Relaxed structures from a DFT study of these cases:
- bis(cyclopentadienyl)dimethylhafnium adsorbed on a full inhibitor layer of 3-hexyne (bound by hexyne → C6H9* + ½ H2; 3.2 per nm²) on bare Ru(0001)
- the reaction HfCp2Me2 → C12H15Hf* + H* (by C-H scission; HfCp2Me2 = bis(cyclopentadienyl)dimethylhafnium) at a full inhibitor layer of 3-hexyne (bound by hexyne → C6H9* + ½ H2; 3.2 per nm²) on bare Ru(0001)
- the reaction HfCp2Me2 → Hf(C5H5)Me2* + C5H5* (HfCp2Me2 = bis(cyclopentadienyl)dimethylhafnium) at a full inhibitor layer of 3-hexyne (bound by hexyne → C6H9* + ½ H2; 3.2 per nm²) on bare Ru(0001)
- bis(cyclopentadienyl)dimethylhafnium adsorbed on a full inhibitor layer of 3-hexyne (bound by hexyne → C6H9* + ½ H2; 3.2 per nm²), less one molecule per cell, on bare Ru(0001)
- the reaction HfCp2Me2 → C12H15Hf* + H* (by C-H scission; HfCp2Me2 = bis(cyclopentadienyl)dimethylhafnium) at a full inhibitor layer of 3-hexyne (bound by hexyne → C6H9* + ½ H2; 3.2 per nm²), less one molecule per cell, on bare Ru(0001)

They can include metastable forms and reference structures, such as a clean host or a free molecule. Learned potentials proposed many of the starting structures, and made any amorphous part.

A slab (C36H52HfRu100), relaxed in r2SCAN+rVV10 with the first 50 atoms held:
189
Lattice="13.485 0 0 -6.7425 11.6784 0 0 0 30" pbc="T T F"
Ru 0 1.557 6
Ru 2.697 1.557 6
Ru 5.394 1.557 6
Ru 8.091 1.557 6
Ru 10.788 1.557 6
Ru -1.349 3.893 6
Ru 1.348 3.893 6
Ru 4.045 3.893 6
Ru 6.742 3.893 6
Ru 9.439 3.893 6
Ru -2.697 6.229 6
Ru 0 6.229 6
Ru 2.697 6.229 6
Ru 5.394 6.229 6
Ru 8.091 6.229 6
Ru -4.046 8.564 6
Ru -1.349 8.564 6
Ru 1.348 8.564 6
Ru 4.045 8.564 6
Ru 6.742 8.564 6
Ru -5.394 10.9 6
Ru -2.697 10.9 6
Ru 0 10.9 6
Ru 2.697 10.9 6
Ru 5.394 10.9 6
Ru 1.348 0.779 8.126
Ru 4.045 0.779 8.126
Ru 6.742 0.779 8.126
Ru 9.439 0.779 8.126
Ru 12.136 0.779 8.126
Ru 0 3.114 8.126
Ru 2.697 3.114 8.126
Ru 5.394 3.114 8.126
Ru 8.091 3.114 8.126
Ru 10.788 3.114 8.126
Ru -1.349 5.45 8.126
Ru 1.348 5.45 8.126
Ru 4.045 5.45 8.126
Ru 6.742 5.45 8.126
Ru 9.439 5.45 8.126
Ru -2.697 7.786 8.126
Ru 0 7.786 8.126
Ru 2.697 7.786 8.126
Ru 5.394 7.786 8.126
Ru 8.091 7.786 8.126
Ru -4.046 10.121 8.126
Ru -1.349 10.121 8.126
Ru 1.348 10.121 8.126
Ru 4.045 10.121 8.126
Ru 6.742 10.121 8.126
Ru 2.69 1.549 10.238
Ru -0.014 1.564 10.241
Ru 10.781 1.554 10.219
Ru 1.323 3.903 10.218
Ru 4.057 3.876 10.225
Ru 2.706 6.204 10.214
Ru -4.049 8.565 10.212
Ru -1.326 8.584 10.237
Ru 1.349 8.567 10.226
Ru 4.033 8.557 10.233
Ru 6.741 8.564 10.246
Ru -2.698 10.901 10.234
Ru 5.395 10.879 10.216
Ru 5.39 1.566 10.269
Ru 8.103 1.569 10.256
Ru -1.362 3.896 10.251
Ru 6.761 3.885 10.28
Ru 9.445 3.899 10.263
Ru -2.694 6.24 10.271
Ru -0.004 6.249 10.254
Ru 5.393 6.223 10.261
Ru 8.097 6.231 10.258
Ru -5.382 10.892 10.255
Ru 0.004 10.918 10.259
Ru 2.701 10.915 10.257
Ru 12.115 0.717 12.313
Ru 1.338 0.751 12.277
Ru 6.792 0.766 12.296
Ru 2.617 3.081 12.294
Ru 1.308 5.447 12.268
Ru -1.296 5.477 12.317
Ru 4.022 5.455 12.316
Ru 6.742 5.452 12.328
Ru 2.644 7.709 12.312
Ru -2.605 7.797 12.343
Ru 5.422 7.779 12.29
Ru 6.722 10.141 12.276
Ru -1.337 10.188 12.284
Ru 4.037 0.842 12.373
Ru 9.424 0.816 12.367
Ru 0.031 3.094 12.388
Ru 5.446 3.074 12.408
Ru 8.074 3.151 12.42
Ru 10.763 3.161 12.414
Ru 9.474 5.568 12.398
Ru -0.021 7.806 12.368
Ru 8.003 7.767 12.359
Ru 4.085 10.075 12.393
Ru -4.034 10.174 12.359
Ru 1.316 10.182 12.359
H 10.747 4.676 13.409
C -4.099 8.566 13.707
C 12.187 2.132 13.819
C 3.967 3.795 13.755
C 2.712 9.129 13.774
C 10.894 1.585 13.875
C 3.834 2.386 13.938
C -3.973 7.154 13.913
C 1.368 8.685 13.872
C 7.504 3.529 14.416
C 3.872 5.075 14.41
C -0.095 2.504 14.49
H 4.98 7.675 14.506
C 3.847 9.547 14.52
C -4.096 9.769 14.489
H 0.536 1.628 14.68
H 1.725 5.294 14.657
H 7.643 5.76 14.651
H 7.26 10.021 14.722
H 4.798 5.419 14.848
H 9.512 0.362 14.974
C 7.244 4.817 14.999
H -0.819 9.944 15.031
H -3.155 9.969 14.992
H -2.25 11.674 15.008
H 6.816 1.536 15.143
H 3.698 10.423 15.132
C 10.298 1.102 15.174
H 2.409 1.54 15.219
C 2.666 5.525 15.178
C 4.748 8.528 15.172
C 3.454 1.851 15.313
C 6.84 2.608 15.296
H -0.463 4.47 15.321
H -1.672 6.462 15.343
H 2.702 6.603 15.318
H 0.125 7.643 15.303
C 0.783 8.513 15.267
C -5.3 10.189 15.288
C -3.797 6.781 15.371
H 9.479 5.731 15.527
H 5.69 8.971 15.491
H -5.26 11.253 15.538
H 9.778 1.953 15.619
C 0.004 3.521 15.59
H 10.567 4.07 15.632
H 5.316 11.586 15.599
H -2.132 8.135 15.669
C 0.025 9.759 15.705
H 0.665 10.644 15.651
C 4.251 0.663 15.836
H 1.05 3.697 15.823
C -2.394 7.095 15.864
H 3.46 2.675 16.034
H 8.952 7.347 15.955
H 1.604 8.325 15.969
C 11.357 0.555 16.131
C 6.36 4.695 16.098
H 4.27 8.085 16.058
H 2.613 5.058 16.172
H -5.379 9.629 16.232
H 5.192 0.957 16.29
C 6.066 3.329 16.257
H -0.479 3.162 16.505
H 3.676 0.107 16.581
H 11.937 1.367 16.568
C 10.331 3.891 16.684
H 5.958 5.507 16.685
H -0.353 9.653 16.725
H -2.308 6.911 16.938
H 4.164 11.659 16.943
H 5.383 2.921 16.983
H 11.031 3.145 17.049
H 10.563 4.811 17.236
H 8.535 0.328 17.28
Hf 8.213 3.488 17.26
H 8.06 6.274 17.728
C 8.398 1.098 18.024
H 6.185 1.187 18.219
C 7.984 5.414 18.4
C 7.154 1.552 18.522
H 10.479 1.672 18.571
C 9.419 1.8 18.708
H 7.033 5.506 18.935
H 8.78 5.506 19.147
C 7.403 2.559 19.475
C 8.806 2.711 19.59
H 6.659 3.126 20.013
H 9.315 3.412 20.233
